First-principles data

According to MACE-MPA-0 (machine-learned potential), MgHf2O5 (space group No. 63) has an isotropic shear modulus μ (Hill approximation) of 63.00 GPa, a Hill-averaged Young's modulus of 163.3 GPa, a polycrystalline Poisson's ratio ν (Hill average) of 0.296, a longitudinal sound velocity v_l (polycrystalline) of 5.549 km/s, a polycrystalline shear wave velocity of 2.988 km/s and a Debye temperature Θ_D from the average sound velocity of 416.4 K.

According to WC, the (11-20) surface of TiMoC2 (space group No. 166) (film 9.1 angstroms in thickness) has a DOS within ~0.2 eV of E_F of 0.432 states/eV per atom.

According to PBE, Fe3Pt6Ni2Ag (space group No. 12) has a magnetic moment per atom of 1.12 μB per atom.

According to PBEsol, CoAg (space group P63/mmc) has a bulk elastic modulus of 157 GPa.

According to WC, La8SnPb5 (space group No. 82) has a formation energy from the elements of -0.65 eV atom⁻¹.

At the PBE level, the (100) surface of orthorhombic OsB2 (film 8.6 angstroms in thickness) shows a DOS within ~0.2 eV of E_F of 0.249 states/eV per atom.

According to PBEsol, the (110) surface of TiTaRu2 (space group No. 123) (film 4.4 angstroms in thickness) has a DOS within ~0.2 eV of E_F of 0.795 states/eV per atom.

According to HSE06@PBE, CsCNS (space group No. 62) has a calculated direct gap E_g,dir of 5.544 eV.

At the PBEsol level, Sn3SeTe2 (space group No. 164) shows a lattice parameter a of 4.364 Å, a c of 10.63 Å, a crystallographic density D_x of 6.536 g/cc, an avg. NN distance r_NN of 3.059 Å and a shortest interatomic contact of 2.991 Å.

According to LDA, a neutral W-site vacancy (V(W)) (site 1 of 3) in W3MoS4Se4 (space group No. 25) (24 atoms per supercell) (remark: doubtful: the moment doesn't fit the electron count, so bands are partly filled on this k-mesh) has a cell spin magnetic moment of 0.678 Bohr magnetons and a max. atomic spin moment m_s of 0.152 Bohr magnetons.

As measured, bulk Ag2CO3 (monoclinic, P21/m) has a band gap of 2.5 eV. At the HSE06@PBE level, the (001) surface of Ag2CO3 (space group P21/m) (9.8 Å film) shows a calculated energy band gap of 2.41 eV.

At the PET-OMat-S (machine-learned potential) level, Cd5S3SeTe (space group No. 160) shows a volume of 28.8 A^3/atom.

At the PBEsol+D3(BJ) level, the (11-20) surface of Si2CGe (space group No. 156) (film 8.7 angstroms in thickness) shows a work function φ of 4.40 eV.

According to r2SCAN, Co4SiGe3 (space group No. 146) has an ω_max(Γ) of the simulation cell of 395.5 cm-1 and an E_mix (ref. CoSi and CoGe, both P213) of 20.05 meV/atom.

According to PBE+D3, AlGa2N3 (space group Cmc21) (remark: doubtful: it includes the strain energy of another functional's geometry) has a formation energy from the elements of -0.79 eV atom⁻¹.

At the LDA level, an isolated sheet of In2SeS (space group No. 164) (N = 3 layers) (remark: doubtful) shows a VBM depth below vacuum of 5.91 eV.

According to PBE, HfZr2CN2 (space group No. 107) has a DOS within ~0.4 eV of E_F of 0.247 states/eV per atom.

At the rev-vdW-DF2 level, a neutral Al-site vacancy (V(Al)) (next to 6 Al and 4 Ir) in MoRu2Ir2Al4 (space group No. 156) (36-atom supercell, referenced to the pure elements) (remark: doubtful: it includes the strain energy of another functional's geometry) shows a defect formation enthalpy ΔH_f of 1.18 eV.

At the PET-OMAD-S (machine-learned potential) level, Pd4Se4Te3S (space group P1) (remark: doubtful: the cell and its end members may not have kept one structure) shows an E_mix (ref. PdSeS and PdSeTe, both Pca21) of 25.45 meV/atom.

At the PBE+D4 level, a neutral Ca-site vacancy (V(Ca)) in a sheet of Ca2CuO2Br2 (28-atom supercell, referenced to the pure elements) (remark: doubtful: it includes the strain energy of another functional's geometry) shows a defect formation enthalpy ΔH_f of 5.89 eV.

According to HSE03, a neutral native Al interstitial (Al(i)) in zinc-blende AlP (space group No. 216) (32 atoms per supercell) (remark: doubtful) has a cell spin magnetic moment of 0.244 Bohr magnetons and a max. atomic spin moment m_s of 0.015 Bohr magnetons.

According to PBE+D3(BJ), SnMoS4 (space group No. 8) has a calculated energy band gap of 0.00 eV.

At the MACE-MPA-0 (machine-learned potential) level, Eu3LuHg2Cd2 (space group P-4m2) shows a formation energy from the elements of -0.42 eV atom⁻¹.

According to PBEsol, the (001) surface of rock-salt PbSe (film 12.2 angstroms in thickness) has a surface energy per unit area of 0.23 J/m^2.